Crystal; Symmetry; Theory; Remark; Total magnetic moment per atom [μ_B/atom]
Na₆OTe₂; P3̄m1; r²SCAN+rVV10; -; 0.00
Li2FeW2O8; P-1; r²SCAN+U; -; 0.00
TmNiAl₂; Cmcm; r²SCAN; 4f moments left out; 0.00
La2Cu6P5; I4/mmm; r²SCAN; -; 0.00
Ca₃Ir₂Ga₂; Pbcm; r²SCAN; -; 0.00
Li₄Ni₃Mn₃O₁₂; P1̄; r²SCAN+U; the magnetic order is undecided; 0.41
Mn₄Fe₂Ga₃; I4/mmm; r²SCAN; -; 0.51
Ta₃AlC; Pm3̄m; r²SCAN; the magnetic order is undecided; 0.23